Simulation summary

## Sc4As3P (space group Pm-3m)
PET-OMAD-S (machine-learned potential) results
bulk modulus: 93 GPa